First-principles data

rev-vdW-DF2 run on reaction Ir(CH2CHCHCH2)(Cp)* → Ir(CH2CHCCH2)(Cp)* + H* on Ir(211) (remark: this method missed its lab check; the barrier may be too low, as DFT didn't follow the whole path; DFT didn't follow the whole path) finished: E_TS − E_IS, with the adsorbed reactant as initial state = 0.28 eV
rev-vdW-DF2 run on RuOF₄* dissociation to RuOF₃* + F* on Si/Ru(0001) with 11.8 Si atoms/nm², 1.02 nm² surface supercell (remark: this method missed its lab check on clean surfaces' barriers; the surface itself rearranges; an adsorbed state may be short-lived; it may split as it lands; the layer has a lower arrangement that the search missed; further bonds break past the saddle) finished: E_TS − E_IS, with the adsorbed reactant as initial state = 0.06 eV
rev-vdW-DF2 run on the reaction SiClI* → SiI* + Cl* on Mo/Si-terminated tetragonal MoSi2(110) (remark: this method missed its lab check) finished: E_TS − E_IS, with the adsorbed reactant as initial state = 0.46 eV
r2SCAN+rVV10//rev-vdW-DF2 run on surface step Rh(acac)(CO)₂* → Rh(acac)(CO)* + CO* on Si-precovered Rh(211) (4.5 Si/nm²), 1.78 nm² cell, acac: acetylacetonate (remark: the same calculation in rev-vdW-DF2 missed its lab check on clean surfaces' barriers; the slab's lower magnetic state isn't used) finished: E_TS − E_IS, with the adsorbed reactant as initial state = 0.80 eV, energy of the activated complex relative to the reactant in the gas phase = -3.53 eV
r2SCAN+rVV10//rev-vdW-DF2 run on SiH₂Cl₂(ads) → SiHCl₂(ads) + H(ads) on Si-terminated Mo₃Si(110), PF₃-precovered at 3.7 nm⁻², 1.35 nm² surface supercell (remark: the same calculation in rev-vdW-DF2 missed its lab check on clean surfaces' barriers; the layer rearranges into a higher form than its reference, and a lower one may exist; an adsorbed state may be short-lived) finished: E_TS − E_IS, with the adsorbed reactant as initial state = 0.15 eV
rev-vdW-DF2 run on the reaction AlHCl2* → AlHCl* + Cl* on Al/Cu-terminated θ-CuAl2(101) (remark: this method missed its lab check) finished: E_TS − E_IS, with the adsorbed reactant as initial state = 0.14 eV, energy of the activated complex relative to the reactant in the gas phase = -1.29 eV
rev-vdW-DF2 run on elementary step Al(N(CH₃)₂)Cl₂* → N(CH₃)₂* + AlCl₂* on NiAl(100) with Al termination (remark: this method missed its lab check) finished: E_TS − E_IS, with the adsorbed reactant as initial state = 0.87 eV, energy of the activated complex relative to the reactant in the gas phase = -2.21 eV
optB88-vdW//rev-vdW-DF2 run on reaction Hf(cyclo[CCHCHCHCH])Cl* → Hf(cyclo[CCHCHCHCH])* + Cl* on Hf/N-terminated HfN(100) (remark: the same calculation in rev-vdW-DF2 missed its lab check) finished: E_TS − E_IS, with the adsorbed reactant as initial state = 1.17 eV